{"compound": "slab of Si₀.₅Ge₀.₅(100) with OH and H bonded to the Si and Ge atoms of each dimer, respectively, on alternating sides of the row", "system": "etch step (*GeH)(*Si)2Si(OH) + HF(g) + H2O(g) → (*GeH)(*Si)SiF(OH) + *SiH + H2O(g) (HF breaking the Si-Si back bond, with H2O as the proton's relay), silicon atom with starting bonds of 1.66 Å to oxygen, 2.35 and 2.36 Å to silicon and 2.47 Å to germanium, losing the 2.35 Å bond, 1.22 nm² simulation cell", "method": "rev-vdW-DF2//r²SCAN+rVV10", "remark": "not checked against measurements; one random arrangement of the alloy", "co-adsorption energy of both molecules before reaction (negative if bound) [eV]": -1.25, "reaction energy (from the separated reactants to the separated products, at the best site found) [eV]": -0.91}
{"compound": "amorphous SiO2 with 4.1 OH per nm²", "system": "etch step (*O)2SiF2 + HF(g) + iPrOH(g) → (*O)SiF3 + *OH + CH3(CH(CH3)(OH))(g) (HF breaking the Si-O back bond, with iPrOH as the proton's relay; once the site has reacted with 1 HF), at the Si that starts bonded to F at 1.57, F at 1.58, O at 1.60 and O at 1.61 Å, whose 1.61 Å bond breaks, 1.45 nm² cell", "method": "HSE06-D3(BJ)//r²SCAN+rVV10 with a CCSD(T) cluster correction", "remark": "not checked against measurements; one patch of a glass that a learned potential made; one site of one small amorphous model; the surface is metastable, as it has a lower form", "co-adsorption energy of both molecules before reaction (negative if bound) [eV]": -1.56}
{"compound": "one-OH-one-H-per-dimer Si(100)-(2×1) with all OH on the same side of the row", "system": "etch step (*Si)2(*SiH)Si(OH) + HF(g) + H2O(g) → (*Si)2SiF(OH) + *SiH2 + H2O(g) (HF breaking the Si-Si dimer bond, with H2O as the proton's relay), periodic surface cell, 1.18 nm² in area", "method": "r²SCAN+rVV10", "remark": "not checked against measurements; the surface is metastable, as it has a lower form", "co-adsorption energy of both molecules before reaction (negative if bound) [eV]": -1.49}
{"compound": "amorphous Si3N4 with 4.3 NH2 and 4.3 NH per nm²", "system": "etch step (*N)3Si(NH2) + HF(g) + NH3(g) → (*N)2SiF(NH2) + *NH + NH3(g) (HF breaking the Si-N back bond, with NH3 as the proton's relay), at the Si that starts bonded to N at 1.72, N at 1.75, N at 1.77 and N at 1.77 Å, whose 1.77 Å bond breaks, 1.16 nm² cell", "method": "HSE06-D3(BJ)//r²SCAN+rVV10", "remark": "not checked against measurements; one patch of a glass that a learned potential made; one site of one small amorphous model; the surface is metastable, as it has a lower form", "co-adsorption energy of both molecules before reaction (negative if bound) [eV]": -1.59}
{"compound": "H-covered Ge(111) with one adatom bound to each topmost Ge", "system": "etch step (*Ge)3Ge(OH) + H2O(g) + NH3(g) → (*Ge)2Ge(OH)2 + *GeH + NH3(g) (H2O breaking the Ge-Ge back bond, with NH3 as the proton's relay), simulation box with 1.25 nm² in-plane area", "method": "RPBE//r²SCAN+rVV10", "remark": "not checked against measurements", "co-adsorption energy of both molecules before reaction (negative if bound) [eV]": -0.35, "reaction energy (from the separated reactants to the separated products) [eV]": 1.25, "reaction energy (from the separated reactants to the separated products, at the best site found) [eV]": 1.17, "reaction energy (from the separated reactants to the adsorbed products, before desorption) [eV]": 1.27, "desorption energy of the gaseous product [eV]": -0.02}